DFT results

Crystal	System	Method	Remark	Upper limit of log10 k∞ (k∞ in s⁻¹) at 200 °C	Upper limit of log10 k∞ (k∞ in s⁻¹) at 300 °C	Upper limit of log10 k∞ (k∞ in s⁻¹) at 400 °C
the gas-phase reaction Ti(NH2)(OMe)3 → Ti(OMe)3 + NH2	-	a collision-limit estimate on CCSD(T)//PBE0-D3(BJ)	not checked against measurements	-17.4	-11.0	-6.4
gas-phase reaction WCp(CO)2(NO) → WCp(CO)(NO) + CO	-	a collision-limit estimate on PBE0-D3(BJ)	not checked against measurements; a ground state's spin is unsure	-11.8	-6.5	-2.9
gas-phase reaction SnMe4 → SnMe3 + Me	-	a collision-limit estimate on PBE0-D3(BJ)	not checked against measurements	-12.7	-7.2	-3.3
gas-phase reaction Ru(PhEt)(dmbd) → Ru(dmbd) + PhEt	PhEt: ethylbenzene, dmbd: 2,3-dimethylbutadiene	a collision-limit estimate on ωB97M-V//PBE0-D3(BJ)	not checked against measurements; unsure, as CCSD(T) disagrees	-13.0	-7.1	-3.0
gas-phase reaction RhF2 → RhF + F	-	a collision-limit estimate on CCSD(T)//PBE0-D3(BJ)	not checked against measurements; spin-orbit coupling is treated only roughly; the program warned about an electronic state	-28.7	-20.8	-15.2
gas-phase reaction [La(iBu)3]2 → 2 La(iBu)3	-	a collision-limit estimate on PBE0-D3(BJ)	not checked against measurements	1.8	4.9	7.1
the gas-phase reaction Mo(PF3)3 → Mo(PF3)2 + PF3	-	a collision-limit estimate on r2SCAN-D4//PBE0-D3(BJ)	not checked against measurements; a ground state's spin is unsure	-8.7	-3.5	0.1
gas-phase reaction TiCp(NMe2)3 → TiCp(NMe2)2 + NMe2	-	a collision-limit estimate on r2SCAN-D4//PBE0-D3(BJ)	not checked against measurements	-9.5	-4.4	-0.8
gas-phase reaction [GaMe2F]2 → 2 GaMe2F	-	a collision-limit estimate on ωB97M(2)//PBE0-D3(BJ)	not checked against measurements	2.0	5.0	7.1
gas-phase reaction FeCpH(CO)2 → FeH(CO)2 + Cp	-	a collision-limit estimate on r2SCAN-D4//PBE0-D3(BJ)	not checked against measurements; a ground state's spin is unsure	-27.1	-18.3	-12.2
the gas-phase reaction YCl3(NH3) → YCl3 + NH3	-	a collision-limit estimate on PBE0-D3(BJ)	not checked against measurements	1.3	4.0	6.0
gas-phase reaction AlMe2Ph → AlMe2 + Ph	-	a collision-limit estimate on ωB97M-V//PBE0-D3(BJ)	not checked against measurements	-25.5	-17.7	-12.3